Simulation summary

| formula | system | functional | remark | result |
|---|---|---|---|---|
| the aqueous cleavage of the Si-N bond of Si(NH2)(OH)2-NHSiH3 (a cluster model of silicon nitride) by water (helped by NH3) | 3 further explicit waters, etchant at 1 mol/L, associative path | PBE0-D3(BJ)/SMD//B3LYP-D4 | this method missed its lab check | Gibbs energy of the reactant complex relative to the separated reactants (25 °C) 16.0 kJ/mol; Gibbs energy of the first transition state relative to the separated reactants (Si-O forms and H transfer, 25 °C) 49.7 kJ/mol; Gibbs energy of the first intermediate relative to the separated reactants (adduct, 25 °C) 21.1 kJ/mol; Gibbs energy of the second intermediate relative to the separated reactants (adduct, 25 °C) 0.1 kJ/mol; Gibbs energy of the third transition state relative to the separated reactants (H transfer, 25 °C) 34.7 kJ/mol; Gibbs energy of the third intermediate relative to the separated reactants (adduct, 25 °C) 30.7 kJ/mol |
| the aqueous cleavage of the Si-N bond of Si(NH2)(OH)2-N(SiH3)2 (a cluster model of silicon nitride) by H2F3⁻ | 3 further explicit waters, etchant at 1 mol/L, associative path | r2SCAN-D4/SMD//B3LYP-D4 | this method missed its lab check | Gibbs energy of the reactant complex relative to the separated reactants (25 °C) -15.4 kJ/mol; Gibbs energy of the first transition state relative to the separated reactants (Si-F forms, 25 °C) 12.4 kJ/mol; Gibbs energy of the first intermediate relative to the separated reactants (adduct, 25 °C) -32.3 kJ/mol; Gibbs energy of the second transition state relative to the separated reactants (Si-F forms and H transfer, 25 °C) -3.6 kJ/mol; Gibbs energy of the second intermediate relative to the separated reactants (adduct, 25 °C) -28.8 kJ/mol; Gibbs energy of the third transition state relative to the separated reactants (2 H transfers, 25 °C) -14.3 kJ/mol |
| the aqueous cleavage of the Si-N bond of Si(NH2)(OH)2-NHSiH3 (a cluster model of silicon nitride) by F⁻ with NH4⁺ | 3 further explicit waters, etchant at 1 mol/L, its parts already together, associative path | ωB97M-V/SMD//B3LYP-D4 | this method missed its lab check | Gibbs energy of the reactant complex relative to the separated reactants (25 °C) 22.9 kJ/mol; Gibbs energy of the first transition state relative to the separated reactants (Si-F forms, 25 °C) 38.1 kJ/mol; Gibbs energy of the first intermediate relative to the separated reactants (adduct, 25 °C) 26.7 kJ/mol; Gibbs energy of the second transition state relative to the separated reactants (H transfer, 25 °C) 42.8 kJ/mol; Gibbs energy of the second intermediate relative to the separated reactants (adduct, 25 °C) 16.9 kJ/mol; Gibbs energy of the third transition state relative to the separated reactants (Si-N breaks and H transfer, 25 °C) 24.0 kJ/mol |
| Ge-Ge bond cleavage in GeH2(GeH3)-GeH3 (a cluster model of germanium) by HF2⁻ in aqueous solution | with 4 extra water molecules treated explicitly, 1 mol L⁻¹ etchant, direct pathway involving no adduct | ωB97M-V/C-PCM//B3LYP-D4 | this method missed its lab check | Gibbs energy of the reactant complex relative to the separated reactants (25 °C) 42.7 kJ/mol; Gibbs energy of the intermediate relative to the separated reactants (with the bond broken and a new group on the center, 25 °C) 141.3 kJ/mol |
| the aqueous cleavage of the Si-Ge bond of Si(OH)3-GeH3 (a cluster model of SiGe) by water (helped by H3PO4) | 3 further explicit waters, etchant at 1 mol/L, associative path | LC-ωPBE-D3(BJ)/SMD//B3LYP-D4 | this method missed its lab check | Gibbs energy of the reactant complex relative to the separated reactants (25 °C) 15.6 kJ/mol; Gibbs energy of the first transition state relative to the separated reactants (Si-O forms, 25 °C) 69.9 kJ/mol; Gibbs energy of the first intermediate relative to the separated reactants (adduct, 25 °C) 68.1 kJ/mol; Gibbs energy of the second transition state relative to the separated reactants (Si-Ge breaks and H transfer, 25 °C) 102.3 kJ/mol; Gibbs energy of the second intermediate relative to the separated reactants (with the bond broken and a new group on the center, 25 °C) 83.5 kJ/mol; Gibbs energy of the third transition state relative to the separated reactants (2 H transfers, 25 °C) 77.2 kJ/mol |
| aqueous cleavage of the Si-H bond of SiH(NH2)2-H (a cluster model of hydrogen-rich nitride or polysilazane) by F⁻ | 3 added explicit waters, c(etchant) = 1 mol/L, along the associative path | ωB97M-V/C-PCM//B3LYP-D4 | this method missed its lab check | Gibbs energy of the reactant complex relative to the separated reactants (25 °C) 39.7 kJ/mol; Gibbs energy of the first transition state relative to the separated reactants (Si-O forms and 2 H transfers, 25 °C) 82.9 kJ/mol; Gibbs energy of the first intermediate relative to the separated reactants (adduct, 25 °C) 10.1 kJ/mol; Gibbs energy of the second transition state relative to the separated reactants (Si-F forms, 25 °C) 64.3 kJ/mol; Gibbs energy of the second intermediate relative to the separated reactants (adduct, 25 °C) 33.9 kJ/mol; Gibbs energy of the third transition state relative to the separated reactants (Si-H breaks, 25 °C) 79.4 kJ/mol |
| the aqueous cleavage of the Si-O bond of Si(OSiH3)3-OH (a cluster model of SiO2) by NH2O⁻ | 3 further explicit waters, etchant at 1 mol/L, associative path | ωB97M-V/C-PCM//B3LYP-D4 | this method missed its lab check | Gibbs energy of the reactant complex relative to the separated reactants (25 °C) -35.5 kJ/mol; Gibbs energy of the first transition state relative to the separated reactants (Si-O forms and H transfer, 25 °C) 10.9 kJ/mol; Gibbs energy of the intermediate relative to the separated reactants (adduct, 25 °C) -13.3 kJ/mol; Gibbs energy of the second transition state relative to the separated reactants (Si-O breaks, 25 °C) 51.7 kJ/mol; Gibbs energy of the product complex relative to the separated reactants (25 °C) 34.8 kJ/mol |
| aqueous acid attack by H3O⁺ on cluster-modeled ZrO2 (Zr(OH)3-OZr(OH)3) with hydrolytic Zr-O bond rupture | with 2 extra water molecules treated explicitly, 1 mol L⁻¹ etchant, via hydrolysis | r2SCAN-D4/SMD//B3LYP-D4 | this method missed its lab check; includes the metal's uptake of water; the metal may hold too few waters; forms with a further bridge, which can be much lower, were left out | Gibbs energy of the reactant complex relative to the separated reactants (25 °C) -85.5 kJ/mol; Gibbs energy of the transition state relative to the separated reactants (Zr-O breaks, 25 °C) -42.8 kJ/mol; Gibbs energy of the product complex relative to the separated reactants (25 °C) -50.6 kJ/mol |
| HF attack on a SiF3-OSiH3 cluster representing SiO2 with Si–O bond rupture in aqueous medium | no explicit water beyond the model, etchant concentration 1 mol·L⁻¹, associative mechanism | ωB97M-V/C-PCM//B3LYP-D4 | this method missed its lab check | Gibbs energy of the reactant complex relative to the separated reactants (25 °C) 16.7 kJ/mol; Gibbs energy of the first transition state relative to the separated reactants (Si-F forms and H transfer, 25 °C) 105.7 kJ/mol; Gibbs energy of the intermediate relative to the separated reactants (adduct, 25 °C) 22.0 kJ/mol; Gibbs energy of the product complex relative to the separated reactants (25 °C) 23.9 kJ/mol |
| the aqueous oxidation of the Si-Ge bond of Si(GeH3)(OH)2-GeH3 (a cluster model of SiGe) by HO2⁻ | 1 further explicit water, etchant at 1 mol/L, multistep oxidation | ωB97M-V/C-PCM//B3LYP-D4 | this method missed its lab check; with so few waters the separated reactants lie too high, so the etchant seems too reactive | Gibbs energy of the reactant complex relative to the separated reactants (25 °C) -27.7 kJ/mol; Gibbs energy of the first transition state relative to the separated reactants (Si-O forms, 25 °C) -6.8 kJ/mol; Gibbs energy of the intermediate relative to the separated reactants (adduct, 25 °C) -42.4 kJ/mol; Gibbs energy of the second transition state relative to the separated reactants (Ge-O forms, Si-Ge breaks, O-O breaks and H transfer, 25 °C) -26.2 kJ/mol; Gibbs energy of the product complex relative to the separated reactants (25 °C) -493.3 kJ/mol |
| aqueous-phase oxidation of the Si-Si bond of SiH(OSiH3)(SiH3)-SiH3 (Si native-oxide cluster model) by H2O2 + HCl | microsolvated by 3 additional waters, 1 M etchant with its components preassociated, oxidation in a single step | ωB97M-V/C-PCM//B3LYP-D4 | this method missed its lab check | Gibbs energy of the reactant complex relative to the separated reactants (25 °C) 36.4 kJ/mol; Gibbs energy of the transition state relative to the separated reactants (2 Si-O bonds form, Si-Si breaks, O-O breaks and 2 H transfers, 25 °C) 119.1 kJ/mol; Gibbs energy of the product complex relative to the separated reactants (25 °C) -506.7 kJ/mol |
| Si–N bond-breaking reaction between OH⁻ and a cluster mimicking silicon nitride (SiF3-NHSiH3) under aqueous conditions | no explicit water beyond the model, etchant concentration 1 mol·L⁻¹, associative mechanism | PBE0-D3(BJ)/SMD//B3LYP-D4 | this method missed its lab check; with so few waters the separated reactants lie too high, so the etchant seems too reactive | Gibbs energy of the reactant complex relative to the separated reactants (25 °C) -49.9 kJ/mol; Gibbs energy of the first transition state relative to the separated reactants (Si-O forms and H transfer, 25 °C) 7.0 kJ/mol; Gibbs energy of the intermediate relative to the separated reactants (adduct, 25 °C) -127.7 kJ/mol; Gibbs energy of the second transition state relative to the separated reactants (Si-N breaks and H transfer, 25 °C) -20.7 kJ/mol; Gibbs energy of the product complex relative to the separated reactants (25 °C) -103.7 kJ/mol |
| H3PO4-induced Hf–O bond scission in Hf(OSiH3)2(OH)-OSiH3 (a cluster representing hafnium silicate) in water | 3 additional explicit water molecules, 1 M etchant, pathway in which the metal first binds the incoming group | ωB97M-V/SMD//B3LYP-D4 | this method missed its lab check; includes the metal's uptake of water; the metal may hold too few waters; forms with a further bridge, which can be much lower, were left out | Gibbs energy of the reactant complex relative to the separated reactants (25 °C) -62.5 kJ/mol; Gibbs energy of the first transition state relative to the separated reactants (Hf-O forms, 25 °C) -22.6 kJ/mol; Gibbs energy of the first intermediate relative to the separated reactants (with the bond whole and a new group other than water on the metal, 25 °C) -88.1 kJ/mol; Gibbs energy of the second transition state relative to the separated reactants (2 H transfers, 25 °C) -61.0 kJ/mol; Gibbs energy of the second intermediate relative to the separated reactants (with the bond whole and a new group other than water on the metal, 25 °C) -67.0 kJ/mol; Gibbs energy of the third transition state relative to the separated reactants (Hf-O breaks, 25 °C) -31.1 kJ/mol |
| cleavage of SiF3-SiH2BH3⁻ at its Si-Si bond by OH⁻ in water, as a cluster model for boron-doped silicon | 3 added explicit waters, c(etchant) = 1 mol/L, along the associative path | ωB97M-V/SMD//B3LYP-D4 | this method missed its lab check; continuum solvation is poor at so high a charge | Gibbs energy of the reactant complex relative to the separated reactants (25 °C) 35.4 kJ/mol; Gibbs energy of the intermediate relative to the separated reactants (adduct, 25 °C) -31.3 kJ/mol; Gibbs energy of the second transition state relative to the separated reactants (Si-Si breaks and H transfer, 25 °C) 93.5 kJ/mol; Gibbs energy of the product complex relative to the separated reactants (25 °C) -155.2 kJ/mol |
| the aqueous oxidation of the Ge-H bond of Ge(GeH3)(SiH3)2-H (a cluster model of SiGe) by peracetic acid | 3 further explicit waters, etchant at 1 mol/L, one-step oxidation | r2SCAN-D4/SMD//B3LYP-D4 | this method missed its lab check | Gibbs energy of the reactant complex relative to the separated reactants (25 °C) 21.9 kJ/mol; Gibbs energy of the transition state relative to the separated reactants (Ge-O forms, H-O forms, Ge-H breaks and O-O breaks, 25 °C) 58.6 kJ/mol; Gibbs energy of the product complex relative to the separated reactants (25 °C) -326.1 kJ/mol |
| wet-chemical oxidation of the Si-H bond in a SiH(SiH3)2-H cluster representing silicon by aqueous HO2⁻ | microsolvated by 4 additional H2O, c(etchant) = 1 mol/L, oxidation in multiple steps | r2SCAN-D4/SMD//B3LYP-D4 | this method missed its lab check | Gibbs energy of the reactant complex relative to the separated reactants (25 °C) 20.4 kJ/mol; Gibbs energy of the first transition state relative to the separated reactants (Si-O forms, 25 °C) 34.6 kJ/mol; Gibbs energy of the intermediate relative to the separated reactants (adduct, 25 °C) 24.4 kJ/mol; Gibbs energy of the second transition state relative to the separated reactants (H-O forms, Si-H breaks and O-O breaks, 25 °C) 42.3 kJ/mol; Gibbs energy of the product complex relative to the separated reactants (25 °C) -406.5 kJ/mol |
| hydrolytic cleavage of the silicon–oxygen bond of the SiO2 model compound SiF3-OSiF3 facilitated by aqueous H3PO4 | 3 added explicit waters, c(etchant) = 1 mol/L, along the associative path | r2SCAN-D4/SMD//B3LYP-D4 | this method missed its lab check | Gibbs energy of the reactant complex relative to the separated reactants (25 °C) 22.5 kJ/mol; Gibbs energy of the first transition state relative to the separated reactants (Si-O forms, 25 °C) 29.9 kJ/mol; Gibbs energy of the first intermediate relative to the separated reactants (adduct, 25 °C) -0.2 kJ/mol; Gibbs energy of the second intermediate relative to the separated reactants (adduct, 25 °C) -3.3 kJ/mol; Gibbs energy of the third transition state relative to the separated reactants (Si-O breaks and H transfer, 25 °C) 8.1 kJ/mol; Gibbs energy of the product complex relative to the separated reactants (25 °C) 4.8 kJ/mol |
| OH⁻ attack on a Ge(SiH3)(OH)2-SiH3 cluster representing SiGe with Ge–Si bond rupture in aqueous medium | 4 added explicit waters, c(etchant) = 1 mol/L, along the associative path | ωB97M-V/C-PCM//B3LYP-D4 | this method missed its lab check | Gibbs energy of the reactant complex relative to the separated reactants (25 °C) -0.2 kJ/mol; Gibbs energy of the first transition state relative to the separated reactants (Ge-O forms and H transfer, 25 °C) 20.1 kJ/mol; Gibbs energy of the first intermediate relative to the separated reactants (adduct, 25 °C) 10.3 kJ/mol; Gibbs energy of the second transition state relative to the separated reactants (Ge-Si breaks, 25 °C) 59.8 kJ/mol; Gibbs energy of the second intermediate relative to the separated reactants (with the bond broken and a new group on the center, 25 °C) 55.5 kJ/mol; Gibbs energy of the third transition state relative to the separated reactants (H transfer, 25 °C) 63.7 kJ/mol |
| aqueous cleavage of the Zn-O bond of Zn(OH)(H2O)2-OZn(OH)(H2O)2 (a cluster model of an oxide of In, Ga, Zn or Sn, such as IGZO or ITO) by HF with H3O⁺ | reactants plus 3 explicit H2O, preformed etchant complex conc. 1 M, incoming group attaches to the metal first | PBE0-D3(BJ)/SMD//B3LYP-D4 | this method missed its lab check; includes the metal's uptake of water; the metal may hold too few waters; forms with a further bridge, which can be much lower, were left out | Gibbs energy of the reactant complex relative to the separated reactants (25 °C) -89.0 kJ/mol; Gibbs energy of the first transition state relative to the separated reactants (Zn-F forms, 25 °C) -78.2 kJ/mol; Gibbs energy of the second transition state relative to the separated reactants (Zn-O breaks, 25 °C) -60.4 kJ/mol |
| aqueous oxidation of the Si-Si bond of SiF3-SiH2BH3⁻ (a cluster model of boron-doped silicon) by peracetic acid | microsolvated by 3 additional H2O, c(etchant) = 1 mol/L, oxidation in multiple steps | ωB97M-V/SMD//B3LYP-D4 | this method missed its lab check | Gibbs energy of the reactant complex relative to the separated reactants (25 °C) 22.8 kJ/mol; Gibbs energy of the intermediate relative to the separated reactants (adduct, 25 °C) 54.1 kJ/mol; Gibbs energy of the second transition state relative to the separated reactants (Si-O forms, Si-Si breaks, O-O breaks and H transfer, 25 °C) 71.6 kJ/mol; Gibbs energy of the product complex relative to the separated reactants (25 °C) -502.4 kJ/mol |
| the aqueous oxidation of the Si-Si bond of SiHF-Si on an edge of a ten-atom cage cut from silicon and capped with H, as on a (100) face (a cluster model of silicon) by H2O2 with F⁻ | 3 further explicit waters, etchant at 1 mol/L, its parts already together, multistep oxidation | PBE0-D3(BJ)/SMD//B3LYP-D4 | this method missed its lab check | Gibbs energy of the reactant complex relative to the separated reactants (25 °C) 23.8 kJ/mol; Gibbs energy of the first intermediate relative to the separated reactants (adduct, 25 °C) 26.0 kJ/mol; Gibbs energy of the second transition state relative to the separated reactants (2 H transfers, 25 °C) 31.6 kJ/mol; Gibbs energy of the second intermediate relative to the separated reactants (adduct, 25 °C) 24.0 kJ/mol; Gibbs energy of the third transition state relative to the separated reactants (2 Si-O bonds form, Si-Si breaks and O-O breaks, 25 °C) 58.0 kJ/mol; Gibbs energy of the product complex relative to the separated reactants (25 °C) -470.9 kJ/mol |
| aqueous acid attack by H3O⁺ on cluster-modeled In2O3 (In(OH)2(H2O)-OIn(OH)2(H2O)) with hydrolytic In-O bond rupture | with 3 extra water molecules treated explicitly, 1 mol L⁻¹ etchant, via hydrolysis | PBE0-D3(BJ)/SMD//B3LYP-D4 | this method missed its lab check; includes the metal's uptake of water; the metal may hold too few waters; forms with a further bridge, which can be much lower, were left out | Gibbs energy of the reactant complex relative to the separated reactants (25 °C) -81.4 kJ/mol; Gibbs energy of the transition state relative to the separated reactants (In-O breaks, 25 °C) -34.5 kJ/mol |
| aqueous acid attack by H3O⁺ on cluster-modeled SnO2 (Sn(OH)3-OSn(OH)3) with hydrolytic Sn-O bond rupture | with 6 extra water molecules treated explicitly, 1 mol L⁻¹ etchant, via hydrolysis | PBE0-D3(BJ)/SMD//B3LYP-D4 | this method missed its lab check; includes the metal's uptake of water; the metal may hold too few waters; forms with a further bridge, which can be much lower, were left out | Gibbs energy of the reactant complex relative to the separated reactants (25 °C) -105.1 kJ/mol; Gibbs energy of the transition state relative to the separated reactants (Sn-O breaks and 2 H transfers, 25 °C) -54.3 kJ/mol; Gibbs energy of the product complex relative to the separated reactants (25 °C) -81.0 kJ/mol |
| H3PO4-assisted hydrolysis of the Si–Si bond in the silicon cluster model SiH2F-SiH3 in aqueous solution | 3 added explicit waters, c(etchant) = 1 mol/L, along the associative path | PBE0-D3(BJ)/SMD//B3LYP-D4 | this method missed its lab check | Gibbs energy of the reactant complex relative to the separated reactants (25 °C) 25.6 kJ/mol; Gibbs energy of the first transition state relative to the separated reactants (Si-O forms and H transfer, 25 °C) 91.2 kJ/mol; Gibbs energy of the first intermediate relative to the separated reactants (adduct, 25 °C) 60.8 kJ/mol; Gibbs energy of the second intermediate relative to the separated reactants (with the bond broken and a new group on the center, 25 °C) 88.2 kJ/mol; Gibbs energy of the product complex relative to the separated reactants (25 °C) -69.3 kJ/mol |